[PBEsol on HSE06 geometries] 4H-SiC in P63mc, Cl on C's site next to a vacancy of C, 4H polytype, charge +2, spin 1/2, on the quasi-cubic site of C and the quasi-cubic site of C, about C1 symmetry, nucleus: C with 4 Si at 1.87 to 2.04 Å, 3.41 Å from the atom with the most spin: isotropic ¹³C hyperfine coupling a = 36.9 MHz, axial ¹³C hyperfine coupling b (A∥ = a + 2b) = 3.93 MHz, net spin on the atom (in its Voronoi cell) = 0.045 electrons